Computed values

RPBE//r²SCAN+rVV10 gives a neutral P atom on Ge's site in bare Ge(111)-(2×2) surface with adatoms (surface cell area 1.66 nm²) (remark: r2SCAN+rVV10 missed its lab check) a segregation energy from the sixth atomic layer to an adatom's place (negative if favourable) of 0.11 eV, a segregation energy from the sixth atomic layer to the top atomic layer (a site that bears an adatom) (negative if favourable) of -0.42 eV, a segregation energy from the sixth atomic layer to the top atomic layer (a threefold site) (negative if favourable) of -0.72 eV, a segregation energy from the sixth atomic layer to the second atomic layer (negative if favourable) of -0.64 eV and a segregation energy from the sixth atomic layer to the third atomic layer (negative if favourable) of -0.32 eV.
r²SCAN+rVV10 gives a single Ag adatom on Ru(0001), with a full layer of H in fcc hollows a distance to the nearest H atom (at its lowest site) of 2.10 Å, a height above the clean surface's outermost atom (at its lowest site) of 1.32 Å, a Bader charge (at its lowest site) of 0.33 e and a magnitude of its Hirshfeld spin moment (at its lowest site) of 0.00 μB.
r²SCAN-D4/SMD//B3LYP-D4 gives the aqueous cleavage of the Si-N bond of Si(NHSiH3)2(OH)-NHSiH3 (a cluster model of silicon nitride) by water (helped by NH4⁺) (3 further explicit waters, etchant at 1 mol/L, associative path) (remark: this method missed its lab check; the change with temperature is unreliable; ωB97M-V's Si-N barriers are far below those from measured etch rates) a log10 of the Eyring rate per bond in s⁻¹ (80 °C, 1 mol/L of etchant) of -1.5.
rev-vdW-DF2 predicts that CH3NCH2 adsorbed on Cu(111) (remark: this method missed its lab check) has an adsorption energy (negative if bound) of -0.78 eV and a formation energy (against CH4(g), NH3(g) and H2(g)) of 2.33 eV.
transition-state theory on rev-vdW-DF2//r²SCAN+rVV10 gives the reaction [S]* + MoO2Cl2 → Cl* + [S]MoO2Cl* at a full inhibitor layer of butanethiol (bound by BuSH → C4H9* + S* + ½ H2; 2.7 per nm²) on bare W(110) surface (10 Pa gas pressure, 1.48 nm² cell) (remark: not checked against measurements; from a constrained structure, not a true saddle; the adsorbed precursor is ionized, so this holds only at about one per cell; the top may be a constrained point on the way into the layer; with estimated vibrations) a log10 of the rate constant of the reaction from the adsorbed state in s⁻¹ (400 °C) of 9.3.
PBEsol on HSE06 geometries gives the model's 4 As atoms bonded to two Ga, one Al and one As in the GaAs in a stack of Al2O3/GaAs(001) stack (As-terminated substrate) (remark: atoms' shifts narrowly missed their lab check; one small model of the interface) a mean initial-state As 3d binding-energy shift (relative to the mean line inside the GaAs) of 0.38 eV, a lowest initial-state As 3d binding-energy shift (relative to the mean line inside the GaAs) of 0.29 eV and a highest initial-state As 3d binding-energy shift (relative to the mean line inside the GaAs) of 0.54 eV.
r²SCAN+rVV10 predicts that the etch step (*O)SiF3 + HF(g) + HF(g) → *OH + HF(g) + SiF4(g) (HF breaking the last Si-O back bond, with a second HF as the proton's relay; once the site has reacted with 1 HF) on (0001) face of alpha-quartz SiO2 bearing 9.7 fluorine atoms per square nanometer (1.44 nm² supercell) (remark: the saddle covers only a later part of the step; charges from the smooth valence density) has a Bader charge of the reacting O atom at the transition state of -1.59 e and a Bader charge of the reacting Si atom at the transition state of 3.31 e.
r2SCAN gives interstitial Al in beta-Si3N4 (P63/m) (remark: the spin is unsure; a lower state may be missing) a unpaired electrons (charge +3) of 0.0, a unpaired electrons (charge +2) of 1, a unpaired electrons (charge +1) of 0.0, a unpaired electrons (charge -3) of 0.0, a unpaired electrons (charge -4) of 1 and a unpaired electrons (charge -5) of 0.0.
r²SCAN-D4//ωB97X-D3(BJ) predicts that the gas-phase dissociative ionization e⁻ + MeCHO → CH3CO⁺ + H + 2 e⁻ (parent molecule: acetaldehyde) has a thermochemical threshold energy at 0 K of 10.67 eV.
r2SCAN gives an O atom (bonded to 2 In and 1 Zn; to 2 In, 1 Ga and 1 Zn without the defect; 2.67 Å from the defect) at an O vacancy holding one H (charge -1; as H on metal; the missing O was bonded to 1 In, 1 Ga and 2 Zn; nearest metals Zn at 2.0 Å, In at 2.1 Å, Zn at 2.3 Å, Ga at 2.4 Å and Zn at 2.9 Å) in amorphous oxide with a metal composition of In:Ga:Zn = 5:1:6 (remark: not checked against measurements; a learned potential made the glass; it may ionize in a larger cell; metals trap two of the electrons, and in HSE06 such forms are almost never as stable as charge +1; without the cell's charged background, about 0.2 eV higher per unit of positive charge; with the core hole its sign may differ) an initial-state O 1s binding-energy shift (relative to its element's mean in the defect-free film) of -0.33 eV and an initial-state O 1s binding-energy shift (relative to the same atom without the defect) of -0.42 eV.
transition-state theory on HSE06-D3(BJ)//r²SCAN+rVV10 gives the reaction [C5H9O2]* + MoCl5 → Cl* + [C5H9O2]MoCl4* at a full inhibitor layer of pivalic acid (bound by tBuCOOH + OH* → C5H9O2* + H2O; 3.6 per nm²) on amorphous Al2O3 film surface with an areal OH density of 7.2/nm² (10 Pa gas pressure, 1.11 nm² cell) (remark: not checked against measurements; from a constrained structure, not a true saddle; its electronic state is in doubt; one patch of a glass that a learned potential made; the final products' energy is unknown; the slab has a lower form; with estimated vibrations) a log10 of the net rate per site in s⁻¹, ignoring competing reactions (250 °C) of -34.1, a log10 of the net rate per site in s⁻¹, ignoring competing reactions (400 °C) of -27.0 and a log10 of the net rate per site in s⁻¹, ignoring competing reactions (550 °C) of -22.5.
r²SCAN+rVV10//rev-vdW-DF2 predicts that a (112)-oriented surface of zirconium trialuminide (I4/mmm, No. 139) (outer planes as cut: AlZr/Al2/AlZr/Al2 at depths of 0.0/0.7/1.3/2.0 Å, axes: 4.0 × 4.0 × 17.3 Å) (remark: not checked against measurements) has a surface energy (at mid-range chemical potentials) of 2.00 J/m2.
r²SCAN+rVV10//rev-vdW-DF2 gives adsorbed CHOH on Si-terminated TaSi2(10-12) (remark: the same calculation in rev-vdW-DF2 missed its lab check; the surface itself rearranges) a formation energy (against CH4(g), H2O(g) and H2(g)) of 1.50 eV.
LC-ωPBE-D3(BJ)/SMD//B3LYP-D4 gives silicon oxidation by aqueous H2O2 in the cluster approximation (Si-Si bond of Si(SiH3)(OH)F-SiH3) (3 more waters included explicitly, 1 mol dm⁻³ etchant, oxidation proceeds stepwise) (remark: this method missed its lab check; in ωB97M-V/SMD it lies below a neighboring minimum, so is no barrier from that side) a Gibbs energy of the first transition state relative to the separated reactants (Si-O forms and H transfer, 25 °C) of 39.2 kJ/mol.
rev-vdW-DF2 predicts that Al(iPr-amd)(CH3) adsorbed on Al/Co-terminated CoAl(110) (iPr-amd: N,N'-diisopropylacetamidinate) (remark: some starts fell apart, so it may be short-lived) has a net Bader charge on the adsorbate of 0.42 e, a work function change on adsorption (one adsorbate per 1.6 nm²) of -0.98 eV and a highest harmonic wavenumber of the adsorbate of 3035 cm-1.
rev-vdW-DF2 gives *CH3N(C)CH2CCH2 → *CH3N(C)CH2CCH + *H over Ni(111) a C-H distance in the transition state (breaking bond) of 1.24 Å, a magnitude of the transition state's imaginary frequency (rigid slab) of 219 cm-1, a net Bader charge on the adsorbate in the transition state of -0.72 e and a zero-point correction to the forward barrier of -0.07 eV.
HSE06 predicts that Mg-V co-doped wurtzite AlN with 4.17% Mg and 2.08% V on the cation sites (unstressed, disorder represented by a single Al45Mg2VN48 quasirandom cell) (remark: not checked against measurements) has a lattice constant a of 3.118 Å and a lattice constant c of 4.976 Å.
PBEsol gives EuGe2-type calcium disilicide (r2SCAN lattice parameters and atomic positions) a mean Fermi velocity of 6.98 ×10⁵ m/s.
PBEsol gives an NbOI2-type monolayer of NbOBr2 (at -2% strain along the metal-oxygen chain axis with the other axis held, in a form with no polar shift, on the polar form's lattice) (remark: not checked against measurements; it has no polar well) an energy relative to the polar form of 0.0 meV per 8-atom cell.
ωB97X-D3(BJ) predicts that gaseous Rh(O2CH)2⁺ (singlet, cation of: bis(formato)rhodium) (remark: a ground state's spin is unsure) has a shortest Rh-O distance (center to ligand) of 1.934 Å, a longest Rh-O distance (center to ligand) of 2.031 Å, a smallest O-Rh-O angle of 65 degrees and a largest O-Rh-O angle of 167 degrees.
rev-vdW-DF2 predicts that Au on Pt's site beside a vacancy of Se in free-standing monolayer 1T-PtSe2 (remark: such values missed their lab check) has a transition level above valence band (+1/0) of 0.24 eV, a transition level below conduction band (+1/0) of 1.07 eV, a transition level relative to the vacuum level (+1/0) of -5.63 eV, a transition level above valence band (0/-1) of 1.07 eV, a transition level below conduction band (0/-1) of 0.24 eV and a transition level relative to the vacuum level (0/-1) of -4.79 eV.
HSE06 gives interstitial N in 4H-SiC (P63mc) (in its lowest form at each charge) (remark: not checked against measurements) a change in formation energy at a hydrostatic volume change of -1.5% (charge 0) of 248 meV, a change in formation energy at a hydrostatic volume change of +1.5% (charge 0) of -240 meV, a change in formation energy at -2% biaxial strain in the (001) plane (charge 0) of 640 meV, a change in formation energy at +2% biaxial strain in the (001) plane (charge 0) of -657 meV, a change in formation energy at -1% strain under uniaxial stress along [100] in the most favourable orientation (charge 0) of 19 meV and a change in formation energy at +1% strain under uniaxial stress along [100] in the most favourable orientation (charge 0) of -188 meV.
r2SCAN gives Cl at an interstitial site (Cl_i) in silicon (charge state +1, C2 symmetry) (remark: further local modes may be missing) a mean distance from Cl to 2 Si neighbours (for the defect's Cl, 64-site cell, one k-point) of 2.137 Å and a net spin moment of 0 μB.
ωB97X-D3(BJ) gives gaseous Ni(CO)3(NH3)⁻ (doublet, in loosely held pieces, anion of: amminetricarbonylnickel) a Hirshfeld charge on the Ni atom of -0.20 e and a Hirshfeld spin population on the Ni atom of 0.10.